Crystal	Symmetry	Method	Remark	Magnetic moment [μB/atom]
MnPt₃Cu₄	Immm	r2SCAN meta-GGA	the magnetic order is undecided	0.00
Ge₅Te₆	R3̄m	r²SCAN+rVV10	-	0.00
nickel(II) pyrovanadate	P2₁/c	r²SCAN+U	the magnetic order is undecided	0.00
Sr₆Co₃RuO₁₂	R32	r²SCAN+U	-	0.00
Sr₂Bi₂Se₅	P3̄m1	r2SCAN meta-GGA	-	0.00
Li₄Fe₃Cr₃Sb₂O₁₆	Cm	r²SCAN+U	the magnetic order is undecided	0.29
Fe₅Co	Cmmm	r2SCAN meta-GGA	-	2.51
Ti2Fe4Al3	P-3m1	r2SCAN meta-GGA	the magnetic order is undecided	0.11
Cu₂HgSnTe₂S₂	C2	r²SCAN+rVV10	-	0.00
LiCaNiH₆	F4̄3m	r2SCAN meta-GGA	-	0.00
CsSe₄	P2₁/c	r²SCAN+rVV10	-	0.00
BaHg	Pm-3m	optB86b-vdW	-	0.00
MnCo₂Al₄	I4/mmm	r2SCAN meta-GGA	-	0.19
MnNiSi₂	P2₁	r2SCAN meta-GGA	-	0.00
Mn3FeGe2	Ibam	r2SCAN meta-GGA	-	0.00
RbNa₂BO₃	Pmmn	r2SCAN meta-GGA	-	0.00
V₂CrCo₃Ga₂	Pn3̄m	r2SCAN meta-GGA	-	0.13
Ni₄AlGe₃	R3	r2SCAN meta-GGA	-	0.00
Sr₄V₄O₁₁	C2/m	HSE06 hybrid DFT	-	0.00
Bi2SnSe4	R-3m	r²SCANh	-	0.00
Rb₂KSbBr₆	Fm3̄m	r2SCAN meta-GGA	-	0.00
D022 HfGa₃	I4/mmm	r2SCAN meta-GGA	-	0.00
KCu₄Se₃	P4/mmm	r2SCAN meta-GGA	-	0.00
Ti₆PtSb	Pm3̄	r2SCAN meta-GGA	-	0.00
NbCoAs	Pnma	r²SCAN+rVV10	-	0.27
Y₁₂Co₆Cu	Im3̄	r2SCAN meta-GGA	-	0.13
GeSiO₄	P3₁21	r2SCAN meta-GGA	-	0.00
diphosphorus pentaselenide	Fdd2	r²SCAN+rVV10	-	0.00
Mg3Te2S	P3m1	r²SCAN+rVV10	-	0.00
Ca₂IrN₂	I4/mmm	r2SCAN meta-GGA	-	0.00
YCr₂B₆	Immm	DFT (PBEsol)	-	0.00
Zr4Ir	P-421c	r2SCAN meta-GGA	-	0.00